First-principles data

CsRbPb2Br6 in Pmn21
functional: PBEsol+D3
calculated band gap: 2.74 eV

ordered Mg₀.₅Zn₀.₂₅Cd₀.₂₅Te in Pm, No. 6, +2.4% biaxial strain in the (001) plane
functional: B1WC
calculated band gap: 2.11 eV

SrPt2Cu3 in P6/mmm, on the lattice of SrPt2Au3
functional: HSE06 hybrid DFT
calculated band gap: 0.00 eV

lithium strontium phosphide (LiSrP) in P6₃/mmc, No. 194, on the lattice of LiBaP
functional: N12-SX
calculated band gap: 1.53 eV

lithium hafnium iridium silicide (LiHfIrSi) in F4̄3m, No. 216
functional: DD-r2SCANH
calculated band gap: 2.35 eV

ZrW₂S₅Se in Cm, No. 8, at 1.5 GPa
functional: HSE06 hybrid DFT
calculated band gap: 0.00 eV

ordered Ba₀.₇₅Ca₀.₂₅Se in P4/mmm, No. 123, -4.5% uniaxial strain along [110]
functional: DFT-LDA
calculated band gap: 1.58 eV

ordered MgSe₀.₈Te₀.₂ in R3m, No. 160
functional: AM05
calculated band gap: 1.55 eV

ordered Ba₂CuAs₀.₅P₀.₅ in P2/m, No. 10
functional: HSE06 hybrid DFT
calculated band gap: 1.11 eV

SrBr3 in P-1
functional: evGW0@PBEsol
calculated band gap: 3.87 eV

2H-silicon carbide, -3% uniaxial strain along [0001]
functional: GFN1-xTB (tight binding)
calculated band gap: 2.82 eV
expt.: unstrained SiC (2H, P63mc): band gap = 3.35 eV (indirect)

Ba2AuInO4 in P4/mmm
functional: HSE06 hybrid DFT
calculated band gap: 2.80 eV